compound	system	method	remark	change in adsorption energy from the clean surface (positive if weaker) [eV]
HCl adsorbed on Mo(321) precovered with 7.2 Cl per nm²	1.11 nm² cell	RPBE//rev-vdW-DF2	the same calculation in rev-vdW-DF2 missed its lab check on clean surfaces; an adsorbed state may be short-lived; it binds differently on the clean surface	0.09
atomic N adsorbed on Ru(0001) precovered with 1.3 dmbd per nm²	1.59 nm² cell, dmbd: 2,3-dimethylbutadiene	rev-vdW-DF2	this method missed its lab check on clean surfaces; the clean surface's cell may differ in width	-0.05